Calculated properties

- bare Ru(0001), reaction Ru(tmm)(CO)3 → C7H5O3Ru* + H* (by C-H scission; Ru(tmm)(CO)3 = tricarbonyl(trimethylenemethane)ruthenium) at a full inhibitor layer of 3-hexyne (bound by hexyne → C6H9* + ½ H2; 3.2 per nm²), less one molecule per cell,, 1.57 nm² cell, gas at 10 Pa: transition-state theory on optB88-vdW//r2SCAN+rVV10 (remark: not checked against measurements; with estimated vibrations) lg(k/s⁻¹) for the reaction starting from the adsorbed state, 250 °C -0.4
- perovskite-phase SrTiO₃ with Ba occupying 3 of the Sr sites in 4 formula units, lowest arrangement found, (110) film at 0% biaxial strain, space group Pm: HSE06 on r2SCAN+rVV10 geometries (remark: not checked against measurements; for one orientation of the dopants) computed Eg 3.8 eV
- bare Cu2O(111), ordered monolayer of C6H6O (R-OH → RO* + H*, R = phenyl, H* on a surface anion), 4.84 molecules per nm², 3 per cell: r2SCAN+rVV10 on rev-vdW-DF2 geometries (remark: this kind of calculation missed its lab check; such changes were mostly too negative; a non-stoichiometric surface may be more stable; not every molecule is bonded to the surface; protons moved, so the layer isn't quite the equation's product; includes a rearrangement of the surface) change in work function after coating, taken as the vacuum-level step with band bending neglected -0.36 eV
- V_O near the interface of HfO₂/SiO₂ on Si₀.₇₅Ge₀.₂₅(001) pseudomorphically strained to Si, 0.3 Å into the Si0.75Ge0.25 from interface 1, the upper (001) face of Si0.75Ge0.25 against SiO2, total charge 0, reaction: Si-Si + H2O → Si-OH + H-Si: HSE06 + transition-state theory with a kT/h prefactor (remark: one path at one site in one model; not checked against measurements) log10 of the forward rate constant (s⁻¹) from the ZPE-corrected barrier at 125 °C -26.7, log10 of the forward rate constant (s⁻¹) from the ZPE-corrected barrier at 400 °C -10.3, log10 of the ZPE-corrected reverse rate constant in s⁻¹ at 125 °C -7.7, log10 of the ZPE-corrected reverse rate constant in s⁻¹ at 400 °C 1.0
- HfZrO₄ (hafnium zirconium oxide) (Pc), scandium substitutional on hafnium next to a hydrogen interstitial defect, polar orthorhombic phase, Hf and Zr in alternate (001) planes, charge -2, C1 symmetry, local vibrational mode: the highest of 3: DFT-r2SCAN ν_harm 1545 cm-1, harmonic frequency with the defect's H replaced by D 1104 cm-1
- H interstitial defect in amorphous InGaZnO₄, cooling rate = 3 K/ps, charge state -1, H–In bond 1.80 Å, H–Zn bonds 1.94 and 2.12 Å, shortest H–O distance 2.17 Å: DFT-r2SCAN (remark: a learned potential made the glass; this method's wavenumbers just missed their lab check) maximum harmonic vibrational wavenumber of H 1583 cm-1, net atomic charge of H from Bader analysis -0.44 e
- polar Pca2₁ phase of HfO₂ with 6.25 cat.% In and 6.25 cat.% Ta, zero stress, one Hf₂₈In₂Ta₂O₆₄ special quasirandom structure (SQS): DFT-HSE06 (remark: not checked against measurements) average high-frequency dielectric constant ε∞ 4.46
- IrF on Si-precovered Ir(111) (16.5 Si/nm²), periodic surface cell of 1.03 square nanometres: rev-vdW-DF2 (remark: the surface itself rearranges; the layer rearranges into a lower form than its reference; the layer is metastable) net adsorbate charge (Bader partitioning of the electron density) -1.72 e, work function change upon adsorption, ΔΦ 0.57 eV, highest harmonic wavenumber of the adsorbate 568 cm-1